- OH-terminated amorphous SiO2 (4.1 OH nm⁻²), reaction [C4H12NSi]* + Ru(C6H6)(chd) → [C4H12NSi]Ru(C6H6)* + chd (Ru(C6H6)(chd) = (benzene)(1,3-cyclohexadiene)ruthenium) at a full inhibitor layer of bis(dimethylamino)dimethylsilane (bound by SiMe2(NMe2)2 + H* → SiC4H12N* + C2H7N; 2.1 per nm²), less one molecule per cell,, 1.45 nm² slab cell, gas phase at 10 Pa: transition-state theory on rev-vdW-DF2//r2SCAN+rVV10 (remark: not checked against measurements; a spectator ligand has slipped on or left its metal; an unconfirmed saddle; one patch of a glass that a learned potential made; the reference layer relaxed to a lower form; the slab has a lower form; with estimated vibrations) log10 k_fwd (k_fwd in s⁻¹, adsorbed reactant) at 250 °C -12.7